Calculated properties

substitutionally Al-doped Σ5 (210)[001] symmetric tilt GB in fcc Cu, GB coverage: 1 Al/(0.14 nm²), loading: tension along the GB normal, T: 0 K, lateral lattice: fixed, bicrystal: 30 sites, min. width: 3.6 Å, GB spacing: 12 Å, strain reference: clean bicrystal length / r2SCAN / distance between the Al-Cu neighbours that the load stretches most (at 0% strain): 2.69 Å / r_void (largest void, to the closest nucleus) at 0% applied strain: 2.0 Å